- Ir₂Pt₂GeSi₃ in Pm: PET-OMAD-S (machine-learned potential) enthalpy of formation -0.69 eV/atom